Calculated properties

LaAu2Si2 in I4/mmm, (100) surface, 8.8 Å film / DFT-r2SCAN / DOS near EF (about ±0.2 eV) 0.504 states/eV per atom
MoP4 in C2/c, (001) surface, 8.1 Å film / DFT-PBE / DOS near EF (about ±0.2 eV) 0.357 states/eV per atom
Ga2AlP3(010) surface in #44, 11.7 Å film / DFT (LDA) / calculated band gap Eg 1.1 eV
TiNbAlC in #187, Si substitutional on Al (SiAl) (next to 6 Al and 6 Nb), 1 in 8 / DFT-r2SCAN / lattice parameter a 3.067 angstrom / length of lattice vector c 13.79 angstrom / mean distance between the dopant and its 12 nearest neighbours 2.941 angstrom / change in average atomic volume -0.825 %
half-Heusler HfNiSi(110) surface, 8.1 Å film / RPBE (remark: doubtful: the gap is so narrow that the bands may be crossed or inverted) / calculated minimum direct band gap 0.346 eV
ordered Ga0.5Al1.5O3 in #146, neutral Al vacancy (VAl) (site 3 of 3), 40-atom cell / revTPSS / net spin magnetization integrated over the cell 3 Bohr magnetons / largest local spin magnetic moment μ_spin 0.365 Bohr magnetons
CuAl7 in P2/m, Sn substituting for Al (site 2 of 5), 1 in 28 / PBE+D3(BJ) (remark: doubtful: it includes the strain energy of another functional's geometry) / substitutional energy 0.8 eV
IrRhAl2 in #123, neutral Al vacancy (VAl), 32-atom cell, from the pure elements / DFT-PBEsol / defect formation enthalpy ΔHf 2.4 eV